[r2SCAN on r2SCAN+rVV10 geometries] Ru(0001), with a full layer of H in fcc hollows, intact adsorbed aniline, coverage 0.99 per nm²: work function after adsorption = 4.79 eV
[r2SCAN on r2SCAN+rVV10 geometries] clean (111) surface of palladium, reacted GaMe3 (split into CH3Ga (on Pd) and 2 × CH3 (on Pd)), θ = 0.95 nm⁻² (remark: other products may be lower): work function after adsorption = 4.59 eV
[r2SCAN on r2SCAN+rVV10 geometries] clean C54-TiSi2(001), reacted SnCl4 (split into Cl2Sn (on Si and Ti) and 2 × Cl (on Ti)), θ = 0.64 nm⁻² (remark: the thin slab distorts; the surface is metastable, as it has a lower form; other products may be lower): work function after adsorption = 4.66 eV
[r2SCAN on r2SCAN+rVV10 geometries] Ir(111), with a quarter layer of O in fcc hollows (2×2), intact adsorbed EtCOOH, coverage 0.98 per nm² (remark: at best metastable, as a reacted form is lower): work function after adsorption = 4.73 eV
[r2SCAN on r2SCAN+rVV10 geometries] bare, distorted (100) surface of cubic TaN, intact adsorbed BF3, θ = 0.65 nm⁻² (remark: the thin slab distorts; the surface is metastable, as it has a lower form): work function after adsorption = 3.75 eV
[r2SCAN on r2SCAN+rVV10 geometries] clean (100) surface of copper, reacted trisilylamine (split into H8NSi3 (on Cu) and H (on Cu)), θ = 0.99 nm⁻² (remark: other products may be lower): work function after adsorption = 4.02 eV
[r2SCAN on r2SCAN+rVV10 geometries] clean (0001) surface of cobalt, intact adsorbed NH3, θ = 1.19 nm⁻²: work function after adsorption = 3.97 eV
[r2SCAN on r2SCAN+rVV10 geometries] half-monolayer (2×1) phase of O in triply coordinated sites on Mo(110), reacted ClF3 (split into Cl (on Mo) and 3 × F (on Mo)), θ = 0.89 nm⁻² (remark: other products may be lower): work function after adsorption = 5.53 eV
[r2SCAN on r2SCAN+rVV10 geometries] clean NiSi(010) (Pnma setting, b the shortest axis), reacted TaF5 (split into F4Ta (on Si) and F (on Si)), θ = 0.89 nm⁻² (remark: the thin slab distorts; the surface is metastable, as it has a lower form; other products may be lower): work function after adsorption = 4.97 eV
[r2SCAN on r2SCAN+rVV10 geometries] bare W(110), intact adsorbed NH3, coverage 0.88 per nm²: work function after adsorption = 4.08 eV